Simulation summary

At the r2SCAN+rVV10 level, the band of the Si-H stretch of SiH2 bonded to two Si (4 modes per cell) at the reacting site before the step H* + H* → H2(g) (with one atom from each of two neighbouring top atoms that aren't dimerised (SiH-H and SiH-H); each site atom also has an outer H) on H-covered Si(001)-2×1 (2.4 nm² cell) shows a harmonic wavenumber of the band's lowest mode of 2160 cm-1, a harmonic wavenumber of the band's highest mode of 2207 cm-1, a harmonic wavenumber (as seen by a field normal to the surface) of 2189 cm-1 and a harmonic wavenumber (as seen by a field parallel to the surface) of 2169 cm-1.

According to r2SCAN, an O atom (bonded to 2 Ga and 2 Zn; to 2 Ga and 1 Zn without the defect; 3.68 Å from the defect) at interstitial H (charge -1; as a hydroxyl; nearest metals Ga at 2.4 Å, Zn at 2.5 Å, Zn at 2.6 Å, In at 2.7 Å and In at 2.8 Å) in amorphous phase of InGaZnO4 (3 K/ps quench) (remark: not checked against measurements; a learned potential made the glass; metals trap two of the electrons, and in HSE06 such forms are almost never as stable as charge +1; includes a lasting rearrangement of the glass; without the cell's charged background, about 0.2 eV higher per unit of positive charge; with the core hole its sign may differ) has an initial-state O 1s binding-energy shift (relative to its element's mean in the defect-free film) of 0.44 eV and an initial-state O 1s binding-energy shift (relative to the same atom without the defect) of 0.42 eV.

At the ωB97M-V//r2SCAN+rVV10 level, the reaction O-WF5* + AlHMe2 → O-WHF4* + AlMe2F (ligand swap with a co-reactant; following O-H* + WF6 → O-WF5* + HF; the grafted W is bonded to one O of the surface) on OH-terminated α-cristobalite SiO2(101), 4.9 single SiOH/nm² (in-plane supercell area 1.63 nm²) (remark: not checked against measurements) shows an activation barrier (from the adsorbed state) of 0.66 eV, a transition-state energy (relative to the separated reactants) of -0.65 eV, a reverse barrier (from the adsorbed products) of 1.38 eV and an overall barrier (largest rise from any state to a later one, desorption included) of 1.59 eV.

According to detailed balance with unit sticking on RPBE//rev-vdW-DF2, SiI2 adsorbed on Si/Ti-terminated Ti5Si3(0001) (remark: the same calculation in rev-vdW-DF2 missed its lab check on binding energies; the program warned about an electronic state; some starts fell apart, so it may be short-lived) has a log10 of the desorption rate constant in s⁻¹ (200 °C) of -11.4, a log10 of the desorption rate constant in s⁻¹ (300 °C) of -6.4 and a log10 of the desorption rate constant in s⁻¹ (400 °C) of -2.9.

At the r2SCAN+rVV10 level, SiH4 on fluorinated rutile TiO2(110) (5.2 terminal F and 5.2 bridging F per nm²) (not dissociated, surface concentration 0.87E14 cm-2) (remark: the surface is metastable, as it has a lower form; at best metastable, as a reacted form is lower in r2SCAN+rVV10) shows a net Bader charge on the adsorbate of 0.02 e and a vacuum level shift on adsorption of -0.03 eV.

According to r2SCAN+rVV10, the reaction Hf-N + HF → Hf-F + H-N of one molecule with one Hf-N bond in amorphous phase of Hf2Si2O5N2 (at one 2.22 Å bond picked as typical, with the attacked Hf bonded to 3 O and 4 N, and the leaving N to 4 Hf at angles of 94°, 112° and 113° to the bond, in the product) (remark: a learned potential made the glass; other bonds change too; the molecule splits at another bond first; the attacked bond doesn't fully break) has a distance from the attacked Hf to the leaving N of 2.30 Å, a distance from the attacked Hf to the molecule's F of 2.26 Å, a distance from the molecule's F to the transferred H of 3.05 Å and a distance from the leaving N to the transferred H of 1.05 Å.

According to r2SCAN+rVV10, an m-ZrO2 (010) slab in vacuum (P21/c, 6 cation layers) (HF coverage of 1 per 27 Å² on each side) (remark: not checked against measurements) has a mean bond length of F bound to 2 cations (at the surface) of 2.12 Å, a mean Bader charge of F bound to 2 cations (at the surface) of -0.76 e, a mean bond length of O bound to 2 cations (at the surface) of 2.01 Å, a mean Bader charge of O bound to 2 cations (at the surface) of -1.23 e, a mean bond length of O bound to 3 cations (at the surface) of 2.15 Å and a mean Bader charge of O bound to 3 cations (at the surface) of -1.32 e.

At the ωB97M-V//ωB97X-D3(BJ) level, gaseous Nb(OEt)2 (name: diethoxoniobium) (remark: the doublet is spin-contaminated, so the true gap may differ much) shows an electronic energy of the doublet relative to the quartet of 0.43 eV.

At the HISS level, an interstitial O2 molecule in a-InGaO with In:Ga = 1:2 (site: beside a void, species at charge 0: triplet O2, metal bonds: In at 2.61 Å for one O and none for the other, Fermi level: CBM, reference: O2 gas) (remark: a learned potential made the glass; not checked against measurements, and a related check on crystals missed; without dispersion; one site in one model) shows a formation energy (charge 0) of 0.86 eV, a formation energy (charge -1) of -0.37 eV and a formation energy (charge -2) of -1.51 eV.

At the r2SCAN+rVV10 level, single K atom on free-standing monolayer 1H-WS2 with one S of the top layer substituted by O (activated state for permeation through the membrane) shows a height above the sheet's mid-plane of -0.26 Å, a Bader charge of K of 0.61 e, a Hirshfeld moment of K of 0.04 μB, a net spin moment of 1 μB, a shortest K-O distance of 2.21 Å and a shortest K-W distance of 2.29 Å.

At the r2SCAN+rVV10 level, Y in place of Al at the 180° domain wall on (10-10) in wurtzite AlN (the zigzag inversion boundary IDB*, charge 0, one defect per 185 Å² of wall, wall moving held flat) (remark: not checked against measurements) shows a barrier for the wall to step through the defect (easier direction) of 5.965 eV, a barrier for the wall to step through the defect (harder direction) of 6.145 eV, a highest overall climb for the wall to pass the defect (easier direction) of 6.118 eV, a highest overall climb for the wall to pass the defect (harder direction) of 6.145 eV and a barrier for the same area of wall without the defect of 6.034 eV.

At the HSE06 on r2SCAN+rVV10 geometries level, wurtzite GaN co-doped with Mg (8.33% of cation sites) and Hf (8.33% of cation sites) (cell relaxed to zero stress, single Ga40Mg4Hf4N48 SQS, all units switched together via the layered hexagonal phase) (remark: not checked against measurements) shows a switching barrier of 343.0 meV per formula unit.

According to TASK, a regular Si-Si bond with added 2 F near the interface of SiO2 on Si(001) (model 2) (1.9 Å into the Si from interface 1) (remark: one site in one model; one charge is only metastable; the same calculation in HSE06 missed its lab check) has a transition level above valence band of Si (+2/0) of -1.43 eV.

At the r2SCAN level, the complex stacking fault (CSF) on (111) in cubic Ir3Ta [Pm-3m] (rigid-body shift (1/6)[11-2]) (remark: rough) shows an expansion normal to the fault of 0.01 Å.

At the HSE06 on r2SCAN geometries level, an O atom (bonded to 3 Zn; to 4 Zn without the defect; 3.40 Å from the defect) at interstitial H (charge +1; as a hydroxyl; nearest metals Zn at 2.2 Å, Zn at 2.4 Å, Zn at 2.5 Å, Ga at 2.5 Å and In at 2.7 Å) in amorphous In-Ga-Zn oxide (In:Ga:Zn = 1:1:2) (remark: such values missed their lab check; a learned potential made the glass) shows a quadrupole coupling C_Q of ¹⁷O of 3.13 MHz.

According to r2SCAN+rVV10, Zr-doped BaTiO3 perovskite (6 Zr replacing Ti per 8 f.u.) (single SQS cell, stress σ = 0, SG P4mm, pseudocubic setting with a ≤ b ≤ c) (remark: not checked against measurements; its symmetry isn't settled; includes local shifts around the defects) has a mean polar displacement of Ti along a of 0.000 Å, a mean polar displacement of Ti along b of 0.000 Å and a mean polar displacement of Ti along c of 0.174 Å.

At the LAK ΔSCF on r2SCAN geometries level, a Ga atom (neighbours O at 1.81, 1.86 and 1.88 Å; H at 1.60 Å; nearest metal Zn at 3.06 Å; 1.6 Å from the defect) at an O vacancy holding one H (charge +1; as H on metal; the missing O was bonded to 2 In, 1 Ga and 1 Zn; nearest metals Ga at 1.8 Å, In at 2.1 Å, Zn at 2.5 Å, In at 2.5 Å and In at 3.6 Å) in amorphous indium gallium zinc oxide with an atomic ratio of In:Ga:Zn = 2:3:1 (remark: not checked against measurements; a learned potential made the glass; without the cell's charged background, about 0.2 eV higher per unit of positive charge) shows a core-level Ga 2p binding-energy shift (relative to its element's mean in the defect-free film) of 0.07 eV.

According to r2SCAN+rVV10, a free-standing (110) film of 8 cation layers cut from polar orthorhombic (Pca21) HfO2 (polar axis c, with 1 × (O added as a peroxide) on each face per 36 Å² cell) (remark: not checked against measurements; rough) has an energy of a triplet state above the singlet of 3.5 eV.

According to HSE06 ΔSCF on r2SCAN+rVV10 geometries, a surface N atom (bonded to H and 2 Si; donating an H bond to N; 2.2 Å below the surface's top heavy atom; one of 5 alike) of a-Si3N4 with 4.3 NH2 sites and 4.3 NH sites per nm² of surface (remark: its lab check passed, but had no case like this; one small patch, and a learned potential made the glass; the surface is metastable, as it has a lower form) has a core-level N 1s binding energy (from the vacuum level, calibrated to one measured line) of 401.43 eV and a core-level N 1s binding-energy shift (relative to the substrate's own line) of 0.36 eV.

At the r2SCAN level, a Zn atom (bonded to 5 O; 2.57 Å from the defect) at interstitial H (charge -1; as a hydroxyl; nearest metals Ga at 2.4 Å, Zn at 2.5 Å, Zn at 2.5 Å, Zn at 2.6 Å and Zn at 3.0 Å) in amorphous Ga-Zn-O with Ga:Zn = 1:2 (remark: such values missed their lab check; a learned potential made the glass; it may ionize in a larger cell; metals trap two of the electrons, and in HSE06 such forms are almost never as stable as charge +1) shows a quadrupole coupling C_Q of ⁶⁷Zn of 23.7 MHz and a field-gradient asymmetry η of 0.24.

At the r2SCAN+rVV10 level, an isolated W adatom on W(110) with 0.25 ML of Ru substituted into the surface layer (remark: not checked against measurements; the added element's arrangement is assumed) shows a hopping diffusion barrier in the easiest direction of 1.298 eV.

At the PBEsol level, polar orthorhombic (Pca21) HfO2 with C on 3.12% of the cation sites (stress-free, one quasi-random Hf31CO64 cell, lowest unconstrained path found for polarization reversal in 32 formula units) (remark: not checked against measurements) shows a switching barrier of 71.5 meV per formula unit.

At the B3LYP-D4/C-PCM level, the first transition state in the aqueous cleavage of the Si-C bond of Si(OH)3-CH=CH2 (a cluster model of a low-k film, as made or after a plasma) by acid hydrolysis with H3O⁺ (3 further explicit waters, etchant at 1 mol/L, direct path with no adduct; at this point: H transfer) shows a Si-C distance (bond to the leaving group) of 1.941 Å and a magnitude of the imaginary frequency of 514 cm-1.

According to scalar-relativistic ωB97M-V, the Au–Bi pair (neutral atoms, isolated) (ΔE = E_pair − ΣE_atom, lowest electronic state identified) (remark: not checked against measurements; lacks spin-orbit coupling, which matters here) has an interaction energy (1.2 Å apart) of 172.5 eV, an interaction energy (1.3 Å apart) of 112.8 eV, an interaction energy (1.4 Å apart) of 73.00 eV, an interaction energy (1.5 Å apart) of 46.65 eV, an interaction energy (1.6 Å apart) of 29.43 eV and an interaction energy (1.8 Å apart) of 10.73 eV.